At the PET-OMAD-S (machine-learned potential) level, trigonal titanium(IV) oxide (TiO₂) in P3₂21 (-1.6% isotropic strain within the (0001) plane) shows a ΔE vs. the undeformed cell of 1.973 meV atom⁻¹ and a mean in-plane normal stress in the tension-positive convention of -1.005 GPa.
According to DFT-PBE, rhombohedral Cl₁₂Cs₄GeTi in R-3m (under an applied pressure of 8 GPa) has an effective mass of electrons of 0.85 mₑ.